With HSE06, we obtain for a nanosheet of USbAsO6 (ε_biax = +1% in plane) a computed VBM–CBM gap of 3.75 eV. With M06-HF, we obtain for monoclinic SrBiO3 a computed VBM–CBM gap of 6.51 eV. Calculations on Ti2Nb2MoNi intermetallic (P4mm, no. 99) ((110) biaxial strain, ε = -1.5%) with HSE06 yield a computed VBM–CBM gap of 0.00 eV. Calculations on Mn2Mo3Pt2Ni3 (P4/mmm) (+1% biaxial strain in the (110) plane) with BEEF-vdW yield a computed VBM–CBM gap of 0.00 eV. With HSE06, we obtain for ordered Ta0.5Nb0.5WCo4 (P3m1, no. 156) (under uniaxial strain of -1.5% in the [1-100] direction) a computed VBM–CBM gap of 0.00 eV. Calculations on Li2Ba2AsBi (P-6m2, no. 187) with PBE0 yield a computed VBM–CBM gap of 1.81 eV. Calculations on InGa4P4Sb (Imm2) with PBEsol (remark: doubtful: the gap is so narrow that the bands may be crossed or inverted) yield a computed VBM–CBM gap of 0.07 eV. With HSE06+D3(BJ), we obtain for KrF2 (P42/mnm, no. 136) (under 4 GPa pressure) a computed VBM–CBM gap of 4.93 eV. With HSE06, we obtain for InGa3Al4As8 (C2) (at 1.5 GPa) a computed VBM–CBM gap of 1.74 eV. With PBEsol+DMFT, we obtain for LiMnAsO (Pmma) a computed VBM–CBM gap of 0.00 eV. With revM06, we obtain for Cu2ZnSiS2Se2 (Fmm2, no. 42) (under 8 GPa pressure) a computed VBM–CBM gap of 4.03 eV. Calculations on BaAuSn3 (I4mm) (-1% biaxial strain in the (001) plane) with r2SCAN yield a computed VBM–CBM gap of 0.00 eV. Calculations on Mg2GeS4 (Fd-3m, no. 227) with HSE06 yield a computed VBM–CBM gap of 1.32 eV. Calculations on lutetium zirconium sulfide (Lu2Zr2S7) (Fd-3m, no. 227) with HSE06 yield a computed VBM–CBM gap of 1.31 eV. Calculations on tungsten molybdenum selenide (W2MoSe6) (P-6m2, no. 187) (+1.5% equibiaxial strain in (0001), other strain components zero) with sX-LDA yield a computed VBM–CBM gap of 1.18 eV. Calculations on LiVSe2 (R3m) (+0.75% biaxial strain in the (0001) plane) with HSE06 yield a computed VBM–CBM gap of 0.75 eV.